Simulation summary

- AmCuF6 (Fm-3m): DFT (r2SCAN) density of states effective mass for electrons 3.6 mₑ, effective density of states in the conduction band at 300 K 1.7e+20 per cm³, energy of the next same-spin conduction band above the lowest conduction band 0.65 eV, spin splitting between the conduction band edges 2.60 eV, hole effective mass 2.8 mₑ, mdh* 4.1 mₑ
- RbAsO2 (Pbcm): DFT (r2SCAN) density of states effective mass for electrons 8.4 mₑ, effective density of states in the conduction band at 300 K 6.1e+20 per cm³, energy separation to the next conduction band 0.00 eV, hole effective mass 5.1 mₑ, mdh* 8.9 mₑ, NV (300 K) 6.6e+20 per cm³
- TbWB4 (Pbam): DFT (r2SCAN) density of states effective mass for electrons 1.6 mₑ, effective density of states in the conduction band at 300 K 5.3e+19 per cm³, energy separation to the next conduction band 0.12 eV, hole effective mass 0.37 mₑ, mdh* 1.2 mₑ, NV (300 K) 3.3e+19 per cm³
- CeTlF6 (Fm-3m): DFT (r2SCAN) density of states effective mass for electrons 34 mₑ, effective density of states in the conduction band at 300 K 5e+21 per cm³, energy of the next same-spin conduction band above the lowest conduction band 0.24 eV, spin splitting between the conduction band edges 0.08 eV, hole effective mass 3.4 mₑ, mdh* 1.6 mₑ
- Mo2DySbO9 (C2/c): DFT (r2SCAN) density of states effective mass for electrons 3.3 mₑ, effective density of states in the conduction band at 300 K 1.5e+20 per cm³, energy separation to the next conduction band 0.03 eV, hole effective mass 13 mₑ, mdh* 8.5 mₑ, NV (300 K) 6.2e+20 per cm³
- HgNiGe2O6 (C2/c): r2SCAN+U density of states effective mass for electrons 0.34 mₑ, effective density of states in the conduction band at 300 K 5e+18 per cm³, energy of the next same-spin conduction band above the lowest conduction band 2.14 eV, hole effective mass 5.3 mₑ, mdh* 8.1 mₑ, NV (300 K) 5.7e+20 per cm³
- Fe4Li8O11 (P1): r2SCAN+U density of states effective mass for electrons 13 mₑ, effective density of states in the conduction band at 300 K 1.2e+21 per cm³, energy of the next same-spin conduction band above the lowest conduction band 0.15 eV, hole effective mass 35 mₑ, mdh* 14 mₑ, NV (300 K) 1.3e+21 per cm³
- Ba2AgScO4 (P4/mmm): DFT (r2SCAN) density of states effective mass for electrons 2.8 mₑ, effective density of states in the conduction band at 300 K 1.2e+20 per cm³, energy separation to the next conduction band 1.35 eV, hole effective mass 1.3 mₑ, mdh* 2.0 mₑ, NV (300 K) 7.2e+19 per cm³
- KGdFeO3 (Cmcm): r2SCAN+U density of states effective mass for electrons 0.42 mₑ, effective density of states in the conduction band at 300 K 6.8e+18 per cm³, energy of the next same-spin conduction band above the lowest conduction band 0.37 eV, spin splitting between the conduction band edges 0.55 eV, hole effective mass 6.1 mₑ, mdh* 4.4 mₑ
- Sn2MnSbSe5 (Cmc21): r2SCAN+rVV10 density of states effective mass for electrons 0.63 mₑ, effective density of states in the conduction band at 300 K 1.3e+19 per cm³, energy of the next same-spin conduction band above the lowest conduction band 0.31 eV, hole effective mass 2.3 mₑ, mdh* 5.5 mₑ, NV (300 K) 3.2e+20 per cm³
- chalcopyrite BeSiAs2: DFT (r2SCAN) density of states effective mass for electrons 1.0 mₑ, effective density of states in the conduction band at 300 K 2.6e+19 per cm³, energy separation to the next conduction band 0.00 eV, hole effective mass 0.36 mₑ, mdh* 1.1 mₑ, NV (300 K) 2.7e+19 per cm³
- zincblende GaP: DFT (r2SCAN) density of states effective mass for electrons 1.3 mₑ, effective density of states in the conduction band at 300 K 3.7e+19 per cm³, energy separation to the next conduction band 0.18 eV, hole effective mass 0.41 mₑ, mdh* 1.4 mₑ, NV (300 K) 4.1e+19 per cm³; vs experimental value: hole mass 0.5 m_e (298 K)